[r2SCAN meta-GGA] VCrC (#14): unsigned quadrupole coupling constant (QCC) of Cr = 11.0 MHz, highest zero-field quadrupole resonance frequency of the Cr nuclei = 5.74 MHz, Vzz at the C nucleus = 0.49 ×10²¹ V/m², C quadrupolar asymmetry parameter ηQ = 0.82
[r2SCAN meta-GGA] MgHfCo2 (#123): Vzz at the Mg nucleus = -0.18 ×10²¹ V/m², Mg quadrupolar asymmetry parameter ηQ = 0.00, unsigned quadrupole coupling constant (QCC) of Mg = 0.862 MHz, highest zero-field quadrupole resonance frequency of the Mg nuclei = 0.259 MHz, Vzz at the Hf nucleus = 13.2 ×10²¹ V/m², Hf quadrupolar asymmetry parameter ηQ = 0.00
[r2SCAN+rVV10] In6GaBi4 (#187): first-neighbor distance r(In–Ga) = 3.07 Å, first-neighbor distance r(In–Bi) = 3.09 Å
[r2SCAN+rVV10] KHgBr2Cl (#11): DOS effective mass m*_DOS (holes) = 2.4 mₑ, VB effective density of states at 300 K = 9.4e+19 per cm³, ΔE(VB1–VB2) = 0.09 eV
[HSE06 hybrid DFT] SrCrOsO6 (#149): theoretical minimum direct energy gap = 1.27 eV
[r2SCAN+rVV10 shifted to the HSE06 gap] Rb2SnBr6 (rubidium hexabromostannate(IV)) (#87): theoretical absorption onset energy minus bandgap = 0.50 eV, direct-transition absorption onset at α = 10 × 10⁴ cm⁻¹ = 3.63 eV, optical absorption coefficient for vertical transitions at a wavelength of 589 nm = 0.00 per μm, ideal solar cell efficiency for a 0.5 μm thick absorber with direct absorption only = 6.6 %
[r2SCAN+U] InCrSbO6 (#102): site-resolved magnetic moment (Cr) = 1.78 μ_B
[r2SCAN+rVV10] RbAg2PSe2S2 (#5): formation energy per atom = -0.52 eV per atom
[r2SCAN meta-GGA] Ba4Cr2TaS9 (#150): second-order elastic constant C11 = 89.1 GPa, second-order elastic constant C12 = 31.4 GPa, second-order elastic constant C13 = 30.3 GPa, second-order elastic constant C33 = 124 GPa, second-order elastic constant C44 = 27.9 GPa, second-order elastic constant C14 = -2.4 GPa
[r2SCAN meta-GGA] Zr2TiNi2Pd2As4 (#6): bulk modulus K = 140 GPa
[r2SCAN+rVV10] Rb3Tb2TmTe6 (#12): hole effective mass along [010] = 0.37 mₑ, mh* along a = 0.37 mₑ, hole effective mass perpendicular to the ab plane = 2.5 mₑ
[r2SCAN+rVV10] RbPmTe4 (#125): mean atomic volume = 36.0 Å³/atom
[r2SCAN meta-GGA] PdPtCu2 (Fm-3m): absorption cross section per unit volume of a small sphere in water from 400 to 700 nm = 18 μm²/μm³, absorption cross section per unit volume of a small sphere in water from 700 to 1350 nm = 5.2 μm²/μm³
[HSE06 hybrid DFT] CsMnS3 (#2): theoretical single-spin-channel band gap = 2.86 eV
[r2SCAN meta-GGA] TcRu3 (P63/mmc): ε2 at 0.5 eV excluding the intraband (Drude) term = 157, ε2 at 0.75 eV excluding the intraband (Drude) term = 60, ε2 at 1 eV excluding the intraband (Drude) term = 42, ε2 at 1.25 eV excluding the intraband (Drude) term = 36, ε2 at 1.5 eV excluding the intraband (Drude) term = 35, ε2 at 2 eV excluding the intraband (Drude) term = 50
[r2SCAN meta-GGA] YNi2In3 (#63): ρλ figure of merit along the worst transport axis = 18.9 ×10⁻¹⁶ Ω m²
[r2SCAN meta-GGA] hexagonal ReB2 (P63/mmc): ε2 at 0.5 eV excluding the intraband (Drude) term = 2.4, ε2 at 0.75 eV excluding the intraband (Drude) term = 1.2, ε2 at 1 eV excluding the intraband (Drude) term = 0.67, ε2 at 1.25 eV excluding the intraband (Drude) term = 0.62, ε2 at 1.5 eV excluding the intraband (Drude) term = 1.1, ε2 at 2 eV excluding the intraband (Drude) term = 7.2
[HSE06 hybrid DFT] NiRuRh2 (I4/mmm): theoretical bandgap energy = 0.00 eV
[r2SCAN meta-GGA] Ba2Pd4Sb3P (#115): absorption cross section per unit volume of a small sphere in water from 400 to 700 nm = 28 μm²/μm³, absorption cross section per unit volume of a small sphere in water from 700 to 1350 nm = 7.1 μm²/μm³
[r2SCAN meta-GGA] SrCuS2 (#129): formation energy per atom = -1.30 eV per atom
[r2SCAN meta-GGA] Mg4AgZn (#97): lightness in the CIE L*a*b* color space = 93, CIELAB a* (+ red, − green) = 2, CIE b* = 1, CIELAB chroma = 2
[r2SCAN meta-GGA] Zr2IrAs (#11): bulk modulus K = 151 GPa
[r2SCAN meta-GGA] BaAgGaGe2 (#119): intensity reflection coefficient at 450 nm = 52 %, intensity reflection coefficient at 550 nm = 54 %, intensity reflection coefficient at 633 nm = 50 %, intensity reflection coefficient at 650 nm = 49 %
[r2SCAN meta-GGA] Gd2ReC2 (Pnma): Gd 5d partial density of states at the Fermi level per eV per Gd atom = 0.19, Gd 4f partial density of states at the Fermi level per eV per Gd atom = 0.018, Re 5d partial density of states at the Fermi level per eV per Re atom = 0.27, C 2p partial density of states at the Fermi level per eV per C atom = 0.077
[r2SCAN meta-GGA] Ca2Pt2Zn (Immm): second-order elastic constant C11 = 152 GPa, second-order elastic constant C12 = 84.5 GPa, second-order elastic constant C13 = 50.5 GPa, second-order elastic constant C22 = 178 GPa, second-order elastic constant C23 = 44.7 GPa, second-order elastic constant C33 = 120 GPa
[r2SCAN meta-GGA] Ti4NiN2 (#63): plasma energy ħω_p = 3.18 eV, root mean square (RMS) electron velocity on the Fermi surface = 2.78 ×10⁵ m/s, ρλ = 14.2 ×10⁻¹⁶ Ω m², smallest intraband plasma frequency = 2.15 eV, largest principal value of ωp = 4.12 eV, electrical resistivity times electron mean free path (ρ·λ) for transport along the best axis = 8.83 ×10⁻¹⁶ Ω m²
[r2SCAN meta-GGA] Sr2MgZn4Sn3 (#115): ε1 at 633 nm = 6.9, ε″(633 nm) = 26
[r2SCAN meta-GGA] Cu6Au2Zn (#12): bandgap calculated with spin–orbit coupling (SOC) = 0.00 eV
[r2SCAN meta-GGA] Y2ScMg (#123): first-neighbor distance r(Y–Mg) = 3.33 Å, first-neighbor distance r(Y–Sc) = 3.39 Å
[r2SCAN meta-GGA] NiRhPt2 (P4/mmm) (remark: metallic, and in good metals electrons carry most of the heat): K/μ = 2.30, longitudinal elastic wave velocity (vl) = 4.83 km/s, transverse sound velocity = 2.53 km/s, average sound velocity = 2.83 km/s, Debye temp. = 350 K, amorphous limit of the lattice thermal conductivity = 0.95 W/(m·K)
[r2SCAN meta-GGA] Y2PdZn (P4/mmm): Y 4d partial density of states at the Fermi level per eV per Y atom = 0.75, Pd 4d partial density of states at the Fermi level per eV per Pd atom = 0.17, Zn 3d partial density of states at the Fermi level per eV per Zn atom = 0.012
[r2SCAN+U] Sr3NiTa2O9 (#164): K/μ = 1.83, longitudinal elastic wave velocity (vl) = 6.29 km/s, transverse sound velocity = 3.53 km/s, average sound velocity = 3.93 km/s, Debye temp. = 501 K, amorphous limit of the lattice thermal conductivity = 1.4 W/(m·K)